We ran r2SCAN on Sn for Ge in plane 1 (site 3, with 3 Ti, 1 Ge and 2 Si as neighbours) at a contact of amorphous Ti0.62(Si,Ge)0.38 on Si0.5Ge0.5, sample 3 and found that its ΔV on dopant incorporation is 5.27 Å³, its energy retained once the dopant has been removed is 0.00018 eV and its absolute residual volume change after dopant removal is 0.077 Å³.
When the S-doped Si₀.₅Ge₀.₅/a-Ti₀.₅₀(Si,Ge)0.50 junction (wide sample 5, dopant on Si site 4 in layer 5, 4 neighboring Si) is calculated with r2SCAN, the ΔV on dopant incorporation is 3.79 Å³, the energy retained once the dopant has been removed is 0.00035 eV and the absolute residual volume change after dopant removal is 0.24 Å³.